Calculated properties

Ti2CN in I41/amd, Y on Ti's site, an ordered alloy / PBEsol on r²SCAN geometries (remark: not checked against measurements) / solution energy (against bulk Y and bulk Ti): 2.43 eV
clean monoclinic ZrO₂(1̄11) slab, N atom (in C2H6N; bonded to 2 C, and to Zr of the surface; N-C 1.44 to 1.45 Å, N-surface Zr 2.09 Å) of the adsorbed product of the step Hf(NMe2)3* → Hf(NMe2)2* + NMe2* (earlier: Hf(NMe2)4 dissociates at its bond to NMe2), surface coverage 0.75 nm⁻² / r²SCAN+rVV10 (remark: the product may have lower forms) / height above the adsorbate-free surface's top heavy atom: 1.3 Å
the aqueous equilibrium [Cu(H2O)6]²⁺ + C6H8N3O2⁻ ⇌ [Cu(C6H8N3O2)(H2O)4]⁺ + 2 H2O, ligand, in any protonation state: L-histidinate / LC-ωPBE-D3(BJ)/SMD//B3LYP-D4 with no outer waters (remark: the same calculation in ωB97M-V/SMD missed its lab check; the method's mean absolute error on like measurements is 10.4 log units) / log10 of the binding constant at 25 °C: 25.1
elementary step Ti(CH₃CH(CH₃)O)3(ads) → Ti(CH₃CH(CH₃)O)2(ads) + CH₃CH(CH₃)O(ads) on the Si/Ti termination of Ti₅Si₃(0001) / r²SCAN+rVV10//rev-vdW-DF2 (remark: this method puts whole depositions too far uphill; run without spin, with rev-vdW-DF2's change with spin added; the program warned about an electronic state) / reaction energy (each species adsorbed separately): -0.70 eV
reaction cyclo[CH₂CH₂CH₂CHCH]* → cyclo[CH₂CH₂CHCHCH]* + H* on Al-terminated D023-ZrAl₃(110) / optB88-vdW//rev-vdW-DF2 (remark: not checked against measurements) / reaction energy (each species adsorbed separately): 0.19 eV
Ni3Si in Pm-3m, interstitial Li / r2SCAN meta-GGA / Bader charge of Li: 0.77 e / magnetic moment of Li: 0 μB / relaxation volume: 13.8 Å³ / shortest Li-Ni distance: 1.88 Å / shortest Li-Si distance: 2.15 Å
intermediate for Si-N bond breaking in wet etching of SiCN by aqueous H₂PO₄⁻ (cluster model Si(CH₃)(OH)₂-NHSiH₃), 3 further explicit waters, etchant at 1 mol/L, associative path; at this point: adduct / ωB97M-V/SMD//B3LYP-D4 / Si-N Wiberg bond order (bond to the leaving group): 0.33 / intrinsic atomic orbital charge on the central Si: 1.75 e / intrinsic atomic orbital charge on the leaving N: -0.94 e
thermal ALD of NiSi on Ni/Si-terminated NiSi(111) from Ni(Me-amd)2, then SiH4, doses: 10 Pa for 2 s then 100 Pa for 10 s, with 5 s purges, Me-amd: N,N'-dimethylacetamidinate / a mean-field microkinetic model on r²SCAN+rVV10//rev-vdW-DF2 (worse than guessing on published processes) (remark: this model missed its lab check; growth from the precursor alone may be false; the precursor already loosens a ligand as it lands; the model has no sink for the precursor's carbon, so any that stays limits growth; saturation is unsure, as dense layers rebuild the surface; unlimited, CVD-like growth from an endless supply of gas, off the film's composition, with solid C favoured) / net Ni growth per cycle (300 °C): 0.79 atoms/nm² / net Si growth per cycle (300 °C): 1.6 atoms/nm²